When Gd3ScO (Pm-3m, No. 221) (ε_biax = +1.2% in the (001) plane) is calculated with r2SCAN (remark: not the ground state), the near-Fermi-level density of states (DOS, window half-width ≈ 0.2 eV) is 0.781 states/eV per atom, the spin polarisation in the vicinity of the Fermi level is 17.38 %, the maximum spin magnetic moment on a single atom is 7.276 Bohr magnetons, the E(ε) − E(0) is 1.930 meV atom⁻¹ and the mean biaxial stress (tension positive) is 1.126 GPa. We ran HSE06 on BaPt (R-3m) (remark: doubtful) and found that its near-Fermi-level density of states (DOS, window half-width ≈ 0.2 eV) is 0.653 states/eV per atom and its average electron speed at the Fermi level is 2.501 10⁵ m/s. When B3AlP3As (Amm2, No. 38) (at a pressure of 3 GPa) is calculated with PBEsol, the near-Fermi-level density of states (DOS, window half-width ≈ 0.2 eV) is 0.071 states/eV per atom. We ran HISS on CaAg2In (Fm-3m, No. 225) (constrained to the YAg2In lattice) and found that its near-Fermi-level density of states (DOS, window half-width ≈ 0.2 eV) is 0.341 states/eV per atom. When B19 MoRh is calculated with LAK, the near-Fermi-level density of states (DOS, window half-width ≈ 0.2 eV) is 0.815 states/eV per atom and the average electron speed at the Fermi level is 4.989 10⁵ m/s. We ran vdW-DF2 on LaY2Cu (P4/mmm, No. 123) and found that its near-Fermi-level density of states (DOS, window half-width ≈ 0.2 eV) is 1.465 states/eV per atom and its average electron speed at the Fermi level is 2.635 10⁵ m/s. We ran PBEsol+SOC on Ti2GaN (R3m, No. 160) and found that its near-Fermi-level density of states (DOS, window half-width ≈ 0.2 eV) is 0.466 states/eV per atom and its average electron speed at the Fermi level is 3.348 10⁵ m/s. When PdSnTe (F-43m, No. 216) is calculated with HSE06, the near-Fermi-level density of states (DOS, window half-width ≈ 0.2 eV) is 0.142 states/eV per atom, the G_VRH is 21.14 GPa, the Young's modulus (Voigt–Reuss–Hill average) is 58.08 GPa, the elastic stiffness coefficient c11 is 118.1 GPa, the elastic stiffness coefficient c12 is 55.99 GPa and the elastic stiffness coefficient c44 is 16.27 GPa. We ran SCAN on CrIr3 (Pm-3m, No. 221) (+3% uniaxial strain parallel to [111]) and found that its near-Fermi-level density of states (DOS, window half-width ≈ 0.2 eV) is 0.690 states/eV per atom, its average electron speed at the Fermi level is 5.714 10⁵ m/s, its spin polarisation in the vicinity of the Fermi level is 38.31 % and its maximum spin magnetic moment on a single atom is 2.396 Bohr magnetons. We ran HSE03+SOC on W2GeSi3 (C2, No. 5) and found that its near-Fermi-level density of states (DOS, window half-width ≈ 0.2 eV) is 0.263 states/eV per atom. When Sn3Ge2Si3 (P3m1, No. 156) (at a pressure of 2 GPa) is calculated with HSE06, the near-Fermi-level density of states (DOS, window half-width ≈ 0.2 eV) is 0.107 states/eV per atom. We ran optB88-vdW on WNbRuCu (P2/m, No. 10) and found that its near-Fermi-level density of states (DOS, window half-width ≈ 0.2 eV) is 0.698 states/eV per atom and its average electron speed at the Fermi level is 4.583 10⁵ m/s. When RhPt2Sn (P4/mmm, No. 123) (-2.4% uniaxial strain parallel to [110]) is calculated with r2SCAN-L, the near-Fermi-level density of states (DOS, window half-width ≈ 0.2 eV) is 0.715 states/eV per atom and the average electron speed at the Fermi level is 2.922 10⁵ m/s. When KS8 (I-4m2, No. 119) is calculated with LDA, the near-Fermi-level density of states (DOS, window half-width ≈ 0.2 eV) is 0.366 states/eV per atom. When TaNbSi2C4 (P3m1, No. 156) (ε_biax = -1.5% in the (10-10) plane) is calculated with optB88-vdW, the near-Fermi-level density of states (DOS, window half-width ≈ 0.2 eV) is 0.364 states/eV per atom. When GeSi3C6 (Cm) (at 5 GPa) is calculated with r2SCAN+SOC, the near-Fermi-level density of states (DOS, window half-width ≈ 0.2 eV) is 0.139 states/eV per atom. When BaSbAs (Amm2, No. 38) (at a pressure of 3 GPa) is calculated with LDA (remark: doubtful), the near-Fermi-level density of states (DOS, window half-width ≈ 0.2 eV) is 0.321 states/eV per atom. We ran SCAN on Cu2SnTe3 (Imm2, No. 44) (at a pressure of 3 GPa) and found that its near-Fermi-level density of states (DOS, window half-width ≈ 0.2 eV) is 0.089 states/eV per atom. When TiCu3 (Pmmn) (-1.5% uniaxial strain along [100]) is calculated with SG4, the near-Fermi-level density of states (DOS, window half-width ≈ 0.2 eV) is 0.651 states/eV per atom, the E(ε) − E(0) is 2.296 meV atom⁻¹ and the uniaxial stress (tension positive) is -3.772 GPa. When Pd7Te (Fm-3m, No. 225) is calculated with PBEsol, the near-Fermi-level density of states (DOS, window half-width ≈ 0.2 eV) is 1.316 states/eV per atom, the G_VRH is 37.22 GPa, the Young's modulus (Voigt–Reuss–Hill average) is 104.6 GPa, the elastic stiffness coefficient c11 is 208.8 GPa, the elastic stiffness coefficient c12 is 172.3 GPa and the elastic stiffness coefficient c44 is 59.77 GPa. When W2Ru2CuAl3 (P4mm, No. 99) is calculated with HSE12s+SOC, the near-Fermi-level density of states (DOS, window half-width ≈ 0.2 eV) is 0.539 states/eV per atom. We ran WC on Sr4Ag (Pm-3m, No. 221) (remark: doubtful) and found that its near-Fermi-level density of states (DOS, window half-width ≈ 0.2 eV) is 0.599 states/eV per atom. When ScLaInSn (F-43m, No. 216) is calculated with LDA, the near-Fermi-level density of states (DOS, window half-width ≈ 0.2 eV) is 1.042 states/eV per atom and the average electron speed at the Fermi level is 3.196 10⁵ m/s. We ran r2SCAN-L on In3SbSe2 (I4/mmm) and found that its near-Fermi-level density of states (DOS, window half-width ≈ 0.2 eV) is 0.320 states/eV per atom.